Simulation summary

* single Ir-for-Ti substitution 4.5 Å deep in the Si-terminated C49-TiSi2(021) slab, axes a < c < b: rev-vdW-DF2 (remark: the real surface would probably be partly covered by its own adatoms) height of Ir relative to the top atomic plane of the clean surface -4.42 Å, off-site displacement of Ir 0.35 Å, shortest Ir–Si distance 2.45 Å, AIM atomic charge q_Ir -1.31 e, maximal displacement magnitude among host atoms 0.12 Å
* amorphous In-Ga-Zn oxide (In:Ga:Zn = 2:1:3), O atom (bonded to 1 In, 1 Ga and 2 Zn; to 2 In, 1 Ga and 2 Zn without the defect; 3.48 Å from the defect) at interstitial H (charge -1; as H on metal; nearest metals Zn at 1.9 Å, In at 1.9 Å, Zn at 2.1 Å, Zn at 2.2 Å and In at 3.4 Å): HSE06 on r2SCAN geometries (remark: such values missed their lab check; a learned potential made the glass; usually not the lowest form at this charge; includes a lasting rearrangement of the glass; the sign means little, as η is near 1) ¹⁷O quadrupole coupling constant (C_Q) -1.69 MHz
* zirconium trialuminide (Al3Zr) [I4/mmm], substrate-free layer, 5.38 nm thick, parallel to the (001) plane, D0₂₃, 37 layers, double-sided Al termination with the cleavage plane 2.14 Å above the next Al/Zr layer, 300 K, conduction along [110]: PBEsol on rescaled r2SCAN geometries (remark: not checked against measurements) width-normalised ballistic conductance for a chemical potential shift of -0.2 eV 28.1 G₀/nm, width-normalised ballistic conductance for a chemical potential shift of -0.1 eV 29.4 G₀/nm, width-normalised ballistic conductance for a chemical potential shift of +0.1 eV 31.4 G₀/nm, width-normalised ballistic conductance for a chemical potential shift of +0.2 eV 32.4 G₀/nm
* H_i in a-In-Ga-Zn-O (In:Ga:Zn = 4:1:1): HSE06 (remark: a learned potential made the glass; not checked against measurements; the RPA puts such levels lower in energy) intersite standard deviation of the (+1/-1) level position (hydride centres only in the -1 state) 0.18 eV